Simulation summary

Calculations on Bi2RuTiO6 (bismuth ruthenium titanium oxide) (R-3m) with AM05 (remark: doubtful: it includes the strain energy of another functional's geometry) yield a ΔHf of -1.6 eV per atom.
Calculations on MgBePbGeAs4 (C2) with DFT-PBEsol yield a ΔHf of -0.1 eV per atom.
With SevenNet-l3i5 (machine-learned potential), we obtain for PdAu4 (Immm) a ΔHf of -0.1 eV per atom.
With DFT-PBEsol, we obtain for LaY4LuO9 (Cm) a ΔHf of -3.6 eV per atom.
Calculations on KAu2PO4 (I-42m) with SevenNet-0 (machine-learned potential) yield a ΔHf of -1.2 eV per atom.
Calculations on ZrSnSe2Te2 (P-3m1) with OFR2 (remark: doubtful: it includes the strain energy of another functional's geometry) yield a ΔHf of -0.7 eV per atom.
Calculations on CH3Cl (Cmc2_1) with PET-OMat-S+D3(BJ) (machine-learned potential) yield a ΔHf of -0.4 eV per atom.
With r2SCAN+rVV10, we obtain for Hf3Fe4Al (R-3m) a ΔHf of -0.2 eV per atom.
Calculations on YSc2GaN4 (yttrium scandium gallium nitride) (Pmmm) with DFT-PBEsol yield a ΔHf of -1.5 eV per atom.
Calculations on intermetallic ZnHf4In5 (P4/mmm) with DFT-PBEsol yield a ΔHf of -0.1 eV per atom.
Calculations on ordered Cd0.25Hg0.25Zn0.5Te (Cm) with optB86b-vdW (remark: doubtful: it includes the strain energy of another functional's geometry) yield a ΔHf of -0.3 eV per atom.
With DFT-HSE06, we obtain for Mg3Y3PtAuAl (P-6) (remark: doubtful: it includes the strain energy of another functional's geometry) a ΔHf of -0.7 eV per atom.